| compound | symmetry | system | theory | remark | result |
|---|---|---|---|---|---|
| hafnium vanadium oxide HfVO4 | I-4m2, #119 | FM | DFT (PBEsol) | doubtful | density of electronic states g(E) within roughly 0.4 eV on either side of the Fermi level 0.440 states/eV per atom; near-EF spin polarization 91.90 % |
| FeZn13 | C2/m | -2% biaxial strain in the (001) plane | DFT (PBE) | - | density of electronic states g(E) within roughly 0.4 eV on either side of the Fermi level 0.311 states/eV per atom; near-EF spin polarization -15.49 %; maximum spin magnetic moment on a single atom 0.887 Bohr magnetons; average in-plane stress (tensile positive) -3.177 GPa |
| Sn2Mo2SSe7 | P3m1 | - | DFT-LDA | - | density of electronic states g(E) within roughly 0.4 eV on either side of the Fermi level 0.366 states/eV per atom |
| ordered Sn0.3125Ge0.6875 | Pmm2, #25 | (010) biaxial strain, ε = -0.75% | DFT (PBEsol) | - | density of electronic states g(E) within roughly 0.4 eV on either side of the Fermi level 0.069 states/eV per atom; strain energy 1.102 meV per atom; average in-plane stress (tensile positive) -0.892 GPa |
| Li4Ga4S3Se5 | P3m1 | on the lattice of In4Ga4S3Se5 | DFT-LDA | - | density of electronic states g(E) within roughly 0.4 eV on either side of the Fermi level 0.293 states/eV per atom |
| titanium iron sulfide Ti4FeS8 | C2/m, #12 | pressure: 2.5 GPa | r2SCAN meta-GGA | - | density of electronic states g(E) within roughly 0.4 eV on either side of the Fermi level 0.439 states/eV per atom |
| GeBiSbTe4 | C2/m, #12 | - | DFT (PBEsol) | doubtful: the average over energy may be far from the value at the Fermi level itself, and can even change the other way | density of electronic states g(E) within roughly 0.4 eV on either side of the Fermi level 0.441 states/eV per atom |
| WSi2 | Fddd | - | DFT (PBE) | - | density of electronic states g(E) within roughly 0.4 eV on either side of the Fermi level 0.323 states/eV per atom; relative energy vs. the P6422 polymorph 306.0 meV per atom |
| In4Al2N3As3 | P3m1, #156 | - | BLYP | - | density of electronic states g(E) within roughly 0.4 eV on either side of the Fermi level 0.110 states/eV per atom |
| SnTe2 | Fd-3m | +3% biaxial strain in the (001) plane | DFT (PBE) | - | density of electronic states g(E) within roughly 0.4 eV on either side of the Fermi level 0.622 states/eV per atom |
| Nb4C3Si MAX phase | - | - | DFT (PBEsol) | doubtful | density of electronic states g(E) within roughly 0.4 eV on either side of the Fermi level 0.408 states/eV per atom |
| titanium zirconium niobium nitride Ti3ZrNb2N6 | P3m1, #156 | pressure: 12 GPa | DFT (PBEsol) | - | density of electronic states g(E) within roughly 0.4 eV on either side of the Fermi level 0.411 states/eV per atom |
| In (indium) | C2/m, #12 | - | LAK | - | density of electronic states g(E) within roughly 0.4 eV on either side of the Fermi level 0.464 states/eV per atom |
| Tl2VCS | P-6m2, #187 | FM | PW91 | - | density of electronic states g(E) within roughly 0.4 eV on either side of the Fermi level 0.468 states/eV per atom; near-EF spin polarization 57.74 % |
| MnP-type iron monophosphide | - | - | DFT-LDA | doubtful: the average over energy may be far from the value at the Fermi level itself, and can even change the other way | density of electronic states g(E) within roughly 0.4 eV on either side of the Fermi level 0.483 states/eV per atom |
| YBCO (YBa2Cu3O7) | - | - | DFT (PBE) | doubtful | density of electronic states g(E) within roughly 0.4 eV on either side of the Fermi level 0.317 states/eV per atom |
| Pd3ZnO4 | Pm-3n | - | r2SCAN meta-GGA | - | density of electronic states g(E) within roughly 0.4 eV on either side of the Fermi level 0.173 states/eV per atom |
| strontium titanium zinc germanide SrTiZn6Ge3 | P-6, #174 | - | BLYP | - | density of electronic states g(E) within roughly 0.4 eV on either side of the Fermi level 0.405 states/eV per atom |
| nickel aluminum carbide Ni9Al3C | P4/mmm, #123 | - | DFT (PBE) | - | density of electronic states g(E) within roughly 0.4 eV on either side of the Fermi level 0.640 states/eV per atom |
| Ti3AlC2 (titanium aluminum carbide 312) | P6_3/mmc, #194 | under uniaxial strain of -1.5% in the [0001] direction | DFT (PBEsol) | - | density of electronic states g(E) within roughly 0.4 eV on either side of the Fermi level 0.310 states/eV per atom; strain energy 2.651 meV per atom; uniaxial normal stress (compression negative) -4.405 GPa |
| molybdenum rhenium sulfide Mo3ReS8 | P-6m2, #187 | - | rev-vdW-DF2 | - | density of electronic states g(E) within roughly 0.4 eV on either side of the Fermi level 0.256 states/eV per atom |
| PdNi2Si3 | P4mm | - | DFT (PBE) | - | density of electronic states g(E) within roughly 0.4 eV on either side of the Fermi level 0.279 states/eV per atom |
| rhodium boride Rh5B4 | P6_3/mmc, #194 | pressure: 20 GPa | LAK | - | density of electronic states g(E) within roughly 0.4 eV on either side of the Fermi level 0.286 states/eV per atom |
| tungsten manganese silicide W2Mn3Si | P6_3/mmc, #194 | FM | r2SCAN meta-GGA | - | density of electronic states g(E) within roughly 0.4 eV on either side of the Fermi level 0.700 states/eV per atom; near-EF spin polarization 48.00 %; maximum spin magnetic moment on a single atom 1.751 Bohr magnetons |